Computed values

GGA-PBEsol predicts that rhombohedral InAl3N4 [R3m] has a wavenumber of the lowest-lying optical phonon at the Brillouin zone centre (negative if imaginary) of 89.57 cm⁻¹.